First-principles data

[r²SCAN+rVV10] Si(100)-(2×1) slab fully Cl-capped at the dimers, one Cl per dimer atom, etch step (*Ge)SiCl3 + Cl(g) → *Ge• + SiCl4(g) (Cl• breaking the last Si-Ge back bond, from the Si side; once the site has reacted with 2 Cl2; Ge in place of two of the site's Si neighbours), surface unit cell of 1.18 nm² (remark: includes the strain of a crowded layer): r(Si-Cl) at the TS, bond formed = 3.01 Å, interatomic Si-Ge distance in the activated complex (bond cleaved by the reaction) = 2.73 Å, lower bound on the barrier's imaginary frequency along the reaction coordinate at the transition state = 260 cm⁻¹